| compound | symmetry | case | method | remark | result | experiment |
|---|---|---|---|---|---|---|
| tetragonal FeCo8 | No. 139 | - | MEAM (force field) | - | bulk modulus B 202 GPa | - |
| orthorhombic Mg4La2PtCu (010) | No. 38 | slab thickness = 8.7 Å | DFT (PBEsol) | - | surface energy per unit area 1.04 J/m² | - |
| orthorhombic UBN (100) | No. 63 | slab thickness = 5.3 Å | r2SCAN+SOC | - | average DOS within approximately ±0.2 eV of the Fermi level 1.729 states/eV per atom | - |
| tetragonal Ta3Au (110) | No. 123 | slab thickness = 9.5 Å | LDA+SOC | doubtful | average DOS within approximately ±0.2 eV of the Fermi level 0.947 states/eV per atom | - |
| orthorhombic Ti3Ir2CuGaAl2 | No. 38 | - | vdW-DF-C09 | - | average DOS within approximately ±0.2 eV of the Fermi level 0.451 states/eV per atom | - |
| BaBiO3 | R3 | - | TASK | - | computed largest energy gap near the Fermi level 2.061 eV; computed electronic gap between occupied and empty levels 2.061 eV | - |
| monoclinic In2S3 | No. 8 | two-dimensional (2D) nanosheet, 3-layer | HSE06+D3 | - | computed energy band gap 1.99 eV | bulk In2S3 (β, I41/amd): band gap = 2.0 eV |
| monoclinic ZrPdGe (010) | No. 11 | slab thickness = 3.9 Å | r2SCAN meta-GGA | - | E_vac − E_CBM 4.35 eV | - |
| tetragonal YCo2Si2 | No. 139 | neutral cobalt on the silicon site, pure-element reservoirs, 25-atom supercell | HSE06 hybrid DFT | doubtful: it includes the strain energy of another functional's geometry | energy of formation 3.83 eV | - |
| monoclinic ordered Sn0.5Ge0.5C4 | No. 8 | - | PET-MAD-S 1.6 (machine-learned potential) | - | θD from the mean sound velocity 966.0 K | - |
| monoclinic AgRhF4 | No. 14 | neutral rhodium vacancy, 24-atom supercell | r2SCAN meta-GGA | - | average outward relaxation of the first-neighbor shell around the defect 0.440 Å; maximum atomic displacement in the host lattice 0.636 Å | - |
| cubic Y2ZnAl | No. 225 | - | DFT-LDA | - | average DOS within approximately ±0.4 eV of the Fermi level 0.675 states/eV per atom | - |
| cubic Ra2Sn (111) | No. 225 | slab thickness = 19.6 Å | r2SCAN+SOC | - | E_vac − E_CBM 1.88 eV | - |
| orthorhombic Ti2Co3Ir | No. 31 | - | MACE-MPA-0 (machine-learned potential) | doubtful: it relaxed to a cell whose proportions differ from the given one's by over 8% | atomic volume 12.7 Å³/atom | - |
| hexagonal TaNb3C2N2 (11-20) | No. 187 | slab thickness = 6.0 Å | optB88-vdW | - | computed energy band gap 0.00 eV | - |
| tetragonal MgTi2Ir2Co2Al | No. 115 | aluminum-site zinc, 1 out of 4 | DFT (PBEsol) | - | ΔE_sub 1.16 eV | - |
| tetragonal CaMg2Au3 | No. 123 | - | HSE06 hybrid DFT | - | computed energy band gap 0.00 eV | - |
| tetragonal Ti5Ni3 (110) | No. 123 | slab thickness = 10.5 Å | r2SCAN+rVV10 | - | surface energy per unit area 2.22 J/m² | - |
| hexagonal SrIn5 (10-10) | No. 191 | slab thickness = 9.0 Å | HSEsol | - | average DOS within approximately ±0.2 eV of the Fermi level 0.366 states/eV per atom | - |
| rhombohedral Mg2Zn3S4Te | No. 160 | - | MACE-MPA-0+D3(BJ) (machine-learned potential) | without LO-TO splitting | highest optical phonon frequency at Γ 367 cm⁻¹ | - |
| Hf3Zr3AlBi2 | P-62m | - | HSE12s | - | average DOS within approximately ±0.4 eV of the Fermi level 0.275 states/eV per atom | - |
| rock salt SrO | No. 225 | strontium-site silver, 1 out of 16 | AM05 | - | computed largest energy gap near the Fermi level 2.771 eV; computed electronic gap between occupied and empty levels 0.000 eV | undoped SrO (Fm-3m): band gap = 5.7 eV |
| InGa5N6 | C2 | (100) surface, 9.7 Å film | DFT (PBEsol) | - | computed Eg^dir 1.302 eV | - |
| tetragonal LaPd4Se2 | No. 136 | lanthanum-site potassium, 1 out of 4 | DFT (PBEsol) | - | average DOS within approximately ±0.4 eV of the Fermi level 0.539 states/eV per atom | - |